Computed values

We ran PBEsol on a neutral vacant sulfur site (Va_{S}) (site 2 of 3) in a sheet of ordered WSe0.25S1.75 (36-site supercell, all Δμ = 0 relative to the elemental phases) and found that its E_f is 3.08 eV. We ran MACE-MPA-0 (machine-learned potential) on the neutral hydrogen interstitial (H_{i}) in hexagonal La5Sn3 [P6_3/mcm, #193] (lanthanum-rich, 32 atoms/cell) and found that its E_f is -0.94 eV. When a neutral vacant titanium site (Va_{Ti}) in rhombohedral TiHfCN [R3m, #160] (28-site supercell, all Δμ = 0 relative to the elemental phases) is calculated with LAK (remark: doubtful: it includes the strain energy of another functional's geometry), the E_f is 4.85 eV. When a neutral Ge vacancy in GeSi2N4 [Imma] (56-atom cell, from the pure elements) is calculated with LDA (remark: doubtful: it includes the strain energy of another functional's geometry), the E_f is 7.67 eV. We ran r2SCAN on a neutral vacant zirconium site (Va_{Zr}) in cubic ordered BaZr0.5Ti0.5O3 [Fm-3m, #225] (40-site supercell, all Δμ = 0 relative to the elemental phases) and found that its E_f is 16.54 eV. We ran PBE+D3(BJ) on a neutral vacant tellurium site (Va_{Te}) in trigonal ordered In0.5Ga0.5Se0.75Te0.25 [P3m1, #156] (-3% biaxial strain in the (0001) plane of the ordered structure, 32-atom supercell, referenced to the pure elements) and found that its E_f is 0.45 eV. We ran PBEsol on a neutral Sb vacancy (site 3 of 3) in Al6P2AsSb3 [Pmm2] (48-atom cell, from the pure elements) and found that its E_f is 2.73 eV. We ran MACE-MPA-0 (machine-learned potential) on a neutral Ru-on-Pt antisite in Ru2Pt [Immm] (27-atom cell, Ru-rich) and found that its E_f is 0.23 eV.